Relaxed structures from a DFT study of Mg on Si's site at the Si core of the 30° Shockley partial in SiC (F-43m)

They can include metastable forms and reference structures, such as a clean host or a free molecule. Learned potentials proposed many of the starting structures, and made any amorphous part.

The defect in the dipole's cell (C288MgSi287, charge -2), relaxed in r2SCAN:
576
Lattice="16.4965 -15.1155 0.7512 15.6266 15.1155 -0.6638 0 0 12.3218" pbc="T T T"
C 9.606 7.227 -0.275
Si 20.342 5.344 -0.166
C 20.32 7.225 -0.172
Si 11.402 7.859 -0.191
Si 22.091 7.857 -0.227
C 11.419 9.746 -0.173
C 16.852 2.196 -0.056
Si 13.272 2.825 -0.092
Si 18.619 2.829 -0.079
C 13.222 4.709 -0.144
C 18.571 4.713 -0.124
Si 15.003 5.337 -0.123
C 14.986 7.221 -0.134
Si 16.765 7.851 -0.129
C 16.769 9.736 -0.105
Si 13.215 10.373 -0.113
Si 18.544 10.363 -0.124
C 18.567 12.247 -0.073
Si 11.666 0.301 0.04
C 13.268 12.247 -0.049
Si 15.059 12.907 -0.023
C 9.973 -0.362 0.114
Si 9.985 -2.252 0.229
Si 20.632 -2.189 0.178
C 22.507 -5.347 0.315
C 24.288 -2.8 0.323
Si 8.25 -4.815 0.366
Si 24.301 -4.693 0.384
C 8.271 -2.994 0.36
C 6.46 -5.391 0.453
Si 4.702 -2.234 0.547
Si 26.109 -2.171 0.614
C 4.737 -0.337 0.657
C 26.124 -0.348 0.748
Si 3.048 0.317 0.741
C 31.717 -0.317 0.818
Si 29.939 0.301 0.909
C 3.238 2.21 0.912
Si 5.055 2.82 0.973
C 5.097 4.713 1.057
Si 26.537 2.898 1.177
C 26.535 4.789 1.162
Si 6.901 5.32 1.188
Si 8.707 7.877 1.239
C 7.368 -0.501 1.259
C 8.784 2.145 1.316
C 24.755 2.343 1.266
C 10.524 4.7 1.327
Si 22.999 5.382 1.29
C 22.981 7.255 1.296
Si 10.564 2.811 1.383
Si 21.276 2.842 1.403
C 15.902 4.709 1.426
C 21.234 4.728 1.365
Si 12.313 5.336 1.379
Si 17.678 5.339 1.416
C 12.303 7.222 1.361
C 17.656 7.222 1.406
Si 19.431 7.849 1.379
Si 14.091 7.854 1.403
C 14.104 9.738 1.429
C 19.429 9.73 1.398
Si 15.885 10.374 1.445
C 23.073 -0.318 1.499
Si 19.599 0.318 1.549
C 14.179 2.194 1.472
C 19.513 2.204 1.464
Si 15.952 2.825 1.473
C 15.929 12.262 1.506
Si 17.713 12.897 1.495
C 12.523 -0.324 1.618
C 17.839 -0.318 1.581
Si 8.999 0.27 1.57
Si 14.278 0.309 1.581
Si 24.74 0.504 1.573
C 14.405 -12.902 1.699
Si 16.175 -12.277 1.673
C 16.233 -10.38 1.731
Si 18.013 -9.757 1.742
Si 16.217 -4.719 1.738
C 16.169 -2.833 1.687
Si 12.607 -2.21 1.705
Si 17.94 -2.203 1.682
Si 12.686 -9.738 1.787
C 18.029 -7.864 1.764
C 12.688 -7.849 1.798
Si 14.462 -7.231 1.767
Si 19.815 -7.24 1.799
C 14.443 -5.344 1.752
C 19.804 -5.349 1.779
Si 10.884 -4.735 1.816
Si 21.592 -4.714 1.827
C 10.852 -2.851 1.78
C 21.545 -2.828 1.762
Si 7.356 -2.303 1.84
Si 23.33 -2.166 1.78
C 23.412 -7.888 1.917
Si 9.134 -7.248 1.898
C 9.121 -5.376 1.909
C 25.215 -5.335 1.96
Si 5.573 -4.764 2.008
C 5.588 -2.892 2.036
Si 27.021 -4.701 2.105
Si 5.796 0.274 2.114
C 27.052 -2.814 2.174
Si 28.899 -2.19 2.257
C 2.196 -0.325 2.276
Si 0.439 0.311 2.324
C 29.205 -0.394 2.402
Mg 27.261 0.283 2.498
C 5.989 2.154 2.503
C 27.387 2.388 2.683
Si 25.663 5.385 2.738
Si 7.814 2.746 2.779
Si 23.901 2.931 2.831
C 7.812 4.663 2.765
C 23.876 4.796 2.818
Si 9.605 5.322 2.839
C 9.606 7.225 2.806
C 22.158 2.225 2.942
C 13.219 4.705 2.937
Si 20.345 5.346 2.913
C 14.986 7.221 2.946
C 20.322 7.229 2.908
Si 11.401 7.859 2.886
Si 22.095 7.865 2.852
C 11.418 9.746 2.905
Si 22.219 0.329 3.041
C 11.482 2.183 2.966
C 16.855 2.197 3.024
Si 13.265 2.819 2.99
Si 18.621 2.829 3
C 18.573 4.714 2.955
Si 15.002 5.336 2.958
Si 16.767 7.853 2.951
C 16.776 9.74 2.974
Si 13.212 10.372 2.973
Si 18.554 10.368 2.956
C 13.259 12.245 3.05
C 18.599 12.258 3.005
C 15.188 -0.32 3.127
C 20.473 -0.31 3.115
Si 11.583 0.303 3.133
Si 16.944 0.311 3.108
Si 15.045 12.906 3.061
C 17.063 -12.904 3.2
Si 18.85 -12.277 3.211
C 13.508 -2.838 3.245
C 18.847 -2.832 3.248
Si 15.269 -2.206 3.215
C 9.789 -0.342 3.216
Si 13.508 -12.254 3.265
C 18.905 -10.384 3.283
C 13.585 -10.348 3.307
Si 20.698 -9.763 3.337
Si 15.347 -9.741 3.282
C 15.359 -7.85 3.302
Si 17.134 -7.231 3.301
C 11.782 -5.354 3.341
C 17.118 -5.343 3.287
Si 13.549 -4.723 3.293
Si 18.899 -4.718 3.302
Si 9.941 -2.219 3.313
Si 20.626 -2.193 3.262
C 10.027 -7.859 3.412
C 20.718 -7.867 3.353
Si 11.799 -7.235 3.351
Si 22.513 -7.238 3.428
C 22.515 -5.335 3.395
C 24.314 -2.762 3.401
C 6.453 -5.374 3.534
Si 8.215 -4.736 3.453
Si 24.313 -4.672 3.46
C 8.177 -2.816 3.452
Si 4.764 -2.243 3.622
Si 26.166 -2.165 3.748
C 4.951 -0.35 3.714
Si 3.146 0.302 3.806
C 31.681 -0.318 3.947
Si 29.905 0.3 3.954
Si 24.763 0.519 3.972
C 3.262 2.198 3.986
Si 5.07 2.81 4.046
C 5.103 4.708 4.13
C 26.265 -0.409 4.245
Si 26.546 2.917 4.216
C 26.538 4.8 4.275
Si 6.904 5.32 4.264
Si 8.707 7.877 4.317
C 8.75 2.127 4.416
C 24.779 2.346 4.353
C 10.516 4.691 4.41
C 21.232 4.729 4.447
Si 22.996 5.385 4.375
C 12.301 7.219 4.441
C 22.98 7.257 4.377
C 14.182 2.194 4.549
C 19.51 2.205 4.547
Si 10.55 2.797 4.47
Si 21.272 2.843 4.485
C 15.903 4.708 4.506
Si 12.31 5.33 4.46
Si 17.678 5.338 4.496
C 17.656 7.221 4.486
Si 14.091 7.849 4.484
Si 19.431 7.847 4.459
C 14.107 9.732 4.509
C 19.426 9.727 4.482
Si 15.889 10.371 4.523
C 23.154 -0.265 4.592
Si 14.282 0.309 4.644
Si 19.588 0.318 4.64
Si 15.953 2.824 4.552
C 15.936 12.257 4.58
Si 17.719 12.896 4.567
C 12.53 -0.327 4.666
C 17.831 -0.318 4.668
C 14.401 -12.905 4.774
Si 16.172 -12.276 4.751
C 16.231 -10.378 4.812
Si 18.012 -9.753 4.823
C 18.031 -7.86 4.845
Si 14.462 -7.23 4.847
C 14.443 -5.343 4.836
Si 16.216 -4.719 4.82
C 10.853 -2.856 4.835
C 16.167 -2.833 4.771
C 21.566 -2.809 4.841
Si 12.607 -2.212 4.773
Si 17.937 -2.203 4.765
Si 8.927 0.262 4.822
Si 12.688 -9.733 4.861
C 12.69 -7.846 4.883
Si 19.818 -7.234 4.879
C 19.811 -5.342 4.86
Si 10.885 -4.737 4.883
Si 21.602 -4.701 4.906
Si 23.364 -2.127 4.861
C 23.414 -7.887 4.995
Si 9.134 -7.249 4.96
C 9.122 -5.379 4.956
C 25.217 -5.333 5.04
Si 5.57 -4.77 5.1
C 5.576 -2.901 5.149
Si 7.334 -2.296 5.102
Si 27.03 -4.73 5.193
C 27.074 -2.861 5.28
Si 28.872 -2.213 5.34
C 2.214 -0.324 5.325
Si 0.457 0.314 5.382
Si 5.72 0.291 5.367
C 28.994 -0.318 5.506
Si 27.212 0.323 5.608
C 5.956 2.178 5.602
C 7.341 -0.489 5.681
C 27.37 2.231 5.741
C 7.806 4.672 5.847
Si 25.653 5.397 5.819
Si 7.795 2.761 5.87
Si 23.902 2.903 5.896
C 23.876 4.783 5.898
Si 9.603 5.324 5.92
C 9.607 7.227 5.885
Si 22.091 7.857 5.934
C 11.499 2.185 6.044
C 22.157 2.228 6.021
C 13.222 4.708 6.017
C 18.571 4.713 6.037
Si 15.004 5.336 6.038
Si 20.342 5.344 5.995
C 14.987 7.22 6.027
C 20.32 7.225 5.989
Si 16.766 7.85 6.031
Si 11.405 7.852 5.97
C 11.426 9.736 5.991
Si 13.219 10.372 6.049
Si 18.546 10.361 6.037
Si 22.252 0.343 6.102
C 16.852 2.196 6.106
Si 13.272 2.825 6.068
Si 18.619 2.828 6.082
C 16.771 9.734 6.055
C 18.569 12.246 6.088
C 13.271 12.259 6.12
Si 15.064 12.898 6.138
C 15.171 -0.319 6.21
C 20.492 -0.303 6.187
Si 11.666 0.3 6.201
Si 16.935 0.31 6.192
C 17.068 -12.903 6.276
Si 13.52 -12.28 6.33
Si 18.857 -12.276 6.286
C 13.497 -2.834 6.326
C 18.852 -2.83 6.326
Si 15.262 -2.205 6.296
Si 20.631 -2.187 6.337
C 9.974 -0.362 6.275
C 13.565 -10.378 6.386
C 18.908 -10.383 6.358
Si 15.34 -9.754 6.36
Si 20.701 -9.766 6.414
C 15.353 -7.861 6.382
C 20.721 -7.868 6.432
Si 11.794 -7.23 6.432
Si 17.132 -7.236 6.381
C 11.773 -5.347 6.424
C 17.118 -5.346 6.367
Si 13.543 -4.72 6.375
Si 18.9 -4.717 6.382
Si 9.986 -2.252 6.39
C 10.016 -7.84 6.5
Si 22.515 -7.237 6.508
C 22.518 -5.331 6.475
Si 8.25 -4.815 6.528
Si 24.318 -4.672 6.541
C 8.271 -2.993 6.521
C 24.322 -2.755 6.485
C 6.461 -5.392 6.614
Si 4.703 -2.234 6.708
Si 26.159 -2.156 6.792
C 4.74 -0.337 6.82
Si 3.051 0.317 6.904
C 31.687 -0.322 7
Si 29.921 0.313 7.041
C 3.24 2.211 7.074
Si 5.056 2.821 7.134
C 26.318 -0.278 7.158
C 5.098 4.714 7.218
Si 26.527 2.89 7.3
C 26.541 4.77 7.337
Si 6.902 5.322 7.348
C 7.37 -0.501 7.419
C 24.751 2.348 7.426
Si 8.708 7.877 7.398
C 8.785 2.145 7.477
Si 10.564 2.81 7.544
C 10.524 4.7 7.488
C 21.233 4.729 7.529
Si 12.314 5.333 7.541
Si 22.995 5.385 7.452
C 12.305 7.219 7.524
C 22.98 7.257 7.459
Si 19.431 7.849 7.54
C 23.087 -0.309 7.65
C 14.179 2.194 7.633
C 19.514 2.205 7.628
Si 15.952 2.824 7.634
Si 21.275 2.843 7.565
C 15.902 4.708 7.587
Si 17.678 5.338 7.577
C 17.657 7.221 7.567
Si 14.092 7.851 7.564
C 14.106 9.738 7.59
C 19.429 9.729 7.559
Si 15.89 10.37 7.606
C 17.84 -0.318 7.745
Si 9 0.27 7.731
Si 14.278 0.309 7.743
Si 19.599 0.318 7.714
C 15.934 12.258 7.667
Si 17.717 12.894 7.656
Si 16.181 -12.276 7.83
C 16.168 -2.834 7.848
Si 17.94 -2.203 7.843
C 12.523 -0.324 7.78
Si 24.735 0.526 7.767
C 14.402 -12.903 7.852
C 16.229 -10.382 7.892
Si 18.013 -9.756 7.902
Si 12.687 -9.742 7.94
C 18.029 -7.864 7.925
Si 14.46 -7.234 7.926
C 14.442 -5.347 7.913
C 19.808 -5.347 7.94
Si 16.216 -4.72 7.898
C 10.852 -2.851 7.942
C 21.554 -2.822 7.921
Si 12.606 -2.21 7.867
Si 23.339 -2.156 7.94
C 12.687 -7.855 7.959
Si 19.817 -7.238 7.959
Si 10.884 -4.734 7.978
Si 21.598 -4.709 7.986
Si 7.356 -2.303 8.001
C 23.414 -7.885 8.077
Si 9.132 -7.245 8.062
C 9.12 -5.374 8.073
C 25.219 -5.331 8.12
Si 5.573 -4.765 8.169
C 5.589 -2.893 8.197
Si 27.028 -4.723 8.265
C 27.067 -2.838 8.335
Si 5.8 0.274 8.274
Si 28.884 -2.215 8.417
C 2.192 -0.326 8.435
Si 0.437 0.313 8.484
C 29.043 -0.323 8.57
Si 27.309 0.324 8.663
C 5.99 2.154 8.664
C 27.382 2.23 8.814
Si 7.815 2.746 8.939
C 7.812 4.663 8.925
Si 25.661 5.381 8.898
Si 23.897 2.939 8.994
C 23.874 4.798 8.981
Si 9.605 5.322 8.999
C 9.607 7.225 8.965
Si 11.403 7.855 9.049
Si 22.092 7.866 9.014
C 11.481 2.183 9.127
C 22.163 2.223 9.106
C 13.219 4.704 9.099
C 18.572 4.715 9.117
Si 15.002 5.335 9.119
Si 20.343 5.347 9.076
C 14.987 7.22 9.107
C 20.321 7.23 9.069
Si 16.768 7.851 9.112
C 11.42 9.744 9.067
C 16.777 9.738 9.135
Si 13.214 10.373 9.132
Si 18.556 10.367 9.117
Si 22.234 0.327 9.205
C 16.854 2.197 9.185
Si 13.265 2.819 9.151
Si 18.62 2.83 9.162
C 13.258 12.26 9.203
C 18.602 12.258 9.166
Si 15.053 12.898 9.223
C 15.188 -0.321 9.288
C 20.485 -0.31 9.279
Si 11.583 0.303 9.294
Si 16.944 0.311 9.27
C 17.06 -12.904 9.361
Si 13.529 -12.271 9.415
Si 18.852 -12.277 9.372
C 18.904 -10.384 9.443
Si 15.342 -9.752 9.442
C 17.116 -5.347 9.447
C 13.507 -2.84 9.406
C 18.85 -2.833 9.407
Si 15.269 -2.206 9.376
Si 20.629 -2.194 9.423
C 9.789 -0.342 9.377
C 13.566 -10.375 9.466
Si 20.698 -9.763 9.498
C 15.351 -7.86 9.463
C 20.718 -7.866 9.514
Si 11.799 -7.239 9.512
Si 17.131 -7.236 9.462
C 11.782 -5.357 9.502
Si 13.549 -4.725 9.454
Si 18.899 -4.72 9.463
Si 9.941 -2.218 9.475
C 10.028 -7.864 9.574
Si 22.514 -7.237 9.589
C 22.518 -5.331 9.555
Si 8.213 -4.733 9.614
Si 24.319 -4.674 9.623
C 8.176 -2.814 9.613
C 24.328 -2.752 9.564
C 6.452 -5.373 9.695
Si 4.766 -2.243 9.783
Si 26.188 -2.18 9.877
C 4.953 -0.35 9.872
Si 3.15 0.303 9.962
C 31.66 -0.323 10.087
Si 24.787 0.515 10.136
C 3.263 2.198 10.146
C 26.441 -0.319 10.174
Si 29.902 0.312 10.153
Si 5.071 2.81 10.206
C 5.103 4.708 10.29
Si 26.543 2.893 10.4
C 26.547 4.771 10.416
Si 6.903 5.319 10.425
C 24.783 2.337 10.511
Si 22.994 5.386 10.538
C 22.979 7.257 10.537
Si 8.706 7.874 10.478
C 8.75 2.127 10.577
Si 10.55 2.797 10.631
Si 21.273 2.842 10.649
C 10.516 4.691 10.571
C 21.231 4.728 10.608
Si 12.309 5.331 10.622
C 12.301 7.22 10.603
C 17.656 7.221 10.648
Si 19.43 7.848 10.621
Si 14.091 7.85 10.643
C 19.426 9.728 10.643
C 14.181 2.194 10.71
C 19.511 2.205 10.707
Si 15.953 2.824 10.713
C 15.903 4.709 10.667
Si 17.678 5.338 10.657
C 14.106 9.734 10.667
Si 15.889 10.371 10.684
C 15.937 12.257 10.74
Si 17.719 12.896 10.726
C 12.53 -0.328 10.827
C 17.834 -0.319 10.827
C 23.195 -0.281 10.759
Si 14.282 0.308 10.805
Si 19.591 0.318 10.802
C 14.396 -12.904 10.937
Si 16.175 -12.274 10.915
C 16.167 -2.834 10.931
Si 12.607 -2.213 10.933
Si 17.938 -2.204 10.926
C 16.226 -10.38 10.973
Si 18.01 -9.754 10.984
Si 12.691 -9.741 11.027
C 12.688 -7.854 11.042
C 18.028 -7.862 11.005
Si 14.461 -7.234 11.009
Si 19.816 -7.237 11.041
C 14.442 -5.346 10.996
C 19.809 -5.344 11.02
Si 10.885 -4.738 11.044
Si 16.216 -4.721 10.98
C 10.853 -2.856 10.996
C 21.565 -2.813 11
Si 23.362 -2.15 11.035
Si 8.927 0.263 10.984
Si 9.132 -7.248 11.119
C 9.121 -5.379 11.115
Si 21.6 -4.706 11.068
C 23.413 -7.89 11.156
C 25.213 -5.339 11.201
Si 5.57 -4.769 11.262
C 5.575 -2.901 11.31
Si 7.333 -2.295 11.263
Si 27.021 -4.727 11.35
C 27.053 -2.851 11.424
Si 28.868 -2.209 11.513
C 2.217 -0.324 11.473
Si 0.461 0.316 11.535
Si 5.72 0.291 11.527
C 29.004 -0.32 11.677
C 7.34 -0.488 11.843
Si 27.218 0.314 11.772
C 5.956 2.178 11.763
C 27.375 2.223 11.909
Si 7.795 2.761 12.031
C 7.806 4.672 12.008
Si 25.655 5.392 11.976
Si 23.908 2.898 12.068
C 23.878 4.778 12.053
Si 9.603 5.324 12.081
C 11.498 2.185 12.205
C 22.162 2.223 12.18
C 20.499 -0.305 12.342
Si 22.266 0.335 12.273
C 17.068 -12.902 12.433
Si 18.856 -12.277 12.446
C 15.171 -0.32 12.37
Si 16.935 0.31 12.351
Si 13.522 -12.281 12.511
C 13.564 -10.379 12.55
C 18.906 -10.385 12.518
Si 15.34 -9.755 12.526
C 15.352 -7.861 12.544
Si 17.131 -7.236 12.543
C 17.117 -5.347 12.528
Si 13.543 -4.721 12.535
Si 18.899 -4.719 12.543
C 13.497 -2.835 12.486
C 18.852 -2.831 12.486
Si 15.262 -2.205 12.457
Si 20.699 -9.769 12.574
C 20.716 -7.873 12.593
C 10.017 -7.843 12.649
Si 11.794 -7.232 12.593
C 11.773 -5.348 12.583
Si 22.509 -7.246 12.669
